Calculated properties

1. Rb2HOBr (P2_1/m): r²SCAN (remark: without LO-TO splitting) maximum zone-center phonon frequency (no LO-TO splitting) 3766 1/cm
2. NiTa2 (P4/nmm): GGA-PBEsol (remark: without LO-TO splitting) maximum zone-center phonon frequency (no LO-TO splitting) 219 1/cm